DFT results

Calculations on the hexagonal Tl (0001)/monoclinic ZrO2 (110) interface, lattice match 2 with r2SCAN+rVV10 yield a shortest distance across of 2.52 Å and an interface dipole of 0.288 eV.